- germanium, vacancy–Sb defect pair (V<sub>Ge</sub>–Sb<sub>Ge</sub>), at the measured lattice, charge -2, spin 1/2, about Cs symmetry, nucleus: Sb with 3 Ge at 2.64 to 2.65 Å, part of the defect, 3.37 Å from the atom with the most spin: HSE (remark: probably depends on the cell's size) e²qQ/h for ¹²¹Sb 171 MHz, nuclear quadrupole coupling asymmetry η 0.22, integrated spin magnetization in the atom's Voronoi volume 0.006 electrons, spin-up minus spin-down s occupation in the atom's PAW sphere -0.001 electrons, net p-electron spin within the atom's projector augmented-wave sphere -0.003 electrons, integrated d spin density inside the atomic PAW sphere 0.004 electrons